Formula	System	Theory	Remark	Initial-state zinc 1s core-electron binding energy minus its mean value in the film without defects [eV]	Zn 1s BE shift (initial state only, same atom, defective minus pristine) [eV]
InGaZnO4 in a low-density amorphous state at 5.24 g/cm³	Zn atom (bonded to 4 O; 3.93 Å from the defect) at an O vacancy (charge 0; the missing O was bonded to 1 Ga and 2 Zn; nearest metals Ga at 1.6 Å, Zn at 1.7 Å, Zn at 2.1 Å, Zn at 2.9 Å and Ga at 3.0 Å)	r²SCAN	not checked against measurements; a learned potential made the glass; includes a lasting rearrangement of the glass; with the core hole its sign may differ	-0.08	0.03
amorphous In-Zn-O with In:Zn = 1:2	Zn atom (bonded to 5 O and 1 H; to 5 O without the defect; 1.75 Å from the defect) at interstitial H (charge -1; as H on metal; nearest metals Zn at 1.7 Å, Zn at 1.7 Å, Zn at 1.8 Å, Zn at 2.8 Å and In at 3.2 Å)	r²SCAN	not checked against measurements; a learned potential made the glass; it may ionize in a larger cell; usually not the lowest form at this charge; without the cell's charged background, about 0.2 eV higher per unit of positive charge; with the core hole its sign may differ	-0.20	-0.17